Computed values

Sr3V5S11 (strontium vanadium sulfide) in C2/c, monoclinic
functional: r²SCAN
mean Bader charge (Sr): 1.58 e
mean Bader charge (V): 1.52 e
mean Bader charge (S): -1.12 e

LaCu2Al2 intermetallic in I4/mmm, tetragonal
functional: r²SCAN
mean Bader charge (La): 1.49 e
mean Bader charge (Cu): -1.38 e
mean Bader charge (Al): 0.64 e

Na2AcPaSe4 (sodium actinium protactinium selenide) in P2/m, monoclinic
functional: r2SCAN+rVV10
mean Bader charge (Na): 0.86 e
mean Bader charge (Ac): 1.92 e
mean Bader charge (Pa): 1.91 e
mean Bader charge (Se): -1.39 e

K2VSe2S in P-1, triclinic
functional: r2SCAN+rVV10
mean Bader charge (K): 0.82 e
mean Bader charge (V): 1.42 e
mean Bader charge (Se): -1.02 e
mean Bader charge (S): -1.03 e

CaMgAgGe2 (calcium magnesium silver germanide) in I-4m2, tetragonal
functional: r²SCAN
mean Bader charge (Ca): 1.42 e
mean Bader charge (Mg): 1.56 e
mean Bader charge (Ag): -0.56 e
mean Bader charge (Ge): -1.21 e

C16H12Cu2HgI4N2S in C2/c, monoclinic
functional: r2SCAN+rVV10
mean Bader charge (I): -0.38 e

RuZnSn4 in I4/mcm
functional: r²SCAN
mean Bader charge (Ru): -0.78 e
mean Bader charge (Zn): 0.21 e
mean Bader charge (Sn): 0.14 e

La3HfN4 (lanthanum hafnium nitride) in Cmmm, orthorhombic
functional: r²SCAN
mean Bader charge (La): 1.68 e
mean Bader charge (Hf): 2.29 e
mean Bader charge (N): -1.83 e

C4H7CdN3O6S in P-1, triclinic
functional: r2SCAN+rVV10
mean Bader charge (Cd): 1.35 e
mean Bader charge (C): 1.35 e
mean Bader charge (O): -1.25 e
mean Bader charge (N): -1.00 e
mean Bader charge (H): 0.55 e
mean Bader charge (S): -0.07 e

Rb2BaMgCl6 (rubidium barium magnesium chloride) in P2_1/c, monoclinic
functional: r2SCAN+rVV10
mean Bader charge (Rb): 0.87 e
mean Bader charge (Ba): 1.59 e
mean Bader charge (Mg): 1.75 e
mean Bader charge (Cl): -0.85 e

Zr3FeIr2ZnAl2 in Amm2, orthorhombic
functional: r²SCAN
mean Bader charge (Zr): 1.59 e
mean Bader charge (Fe): -1.81 e
mean Bader charge (Ir): -2.55 e
mean Bader charge (Zn): -0.27 e
mean Bader charge (Al): 1.20 e

Cs9InO4 in I4/mcm
functional: r2SCAN+rVV10
mean Bader charge (Cs): 0.43 e
mean Bader charge (In): 1.63 e
mean Bader charge (O): -1.39 e